Simulation summary

At the DFT-LDA level, SnSi7 (space group I-42m, tetragonal) (in the GeSi7 lattice) shows a lowest zone-center optical phonon frequency (negative if imaginary) of 95.92 cm^-1.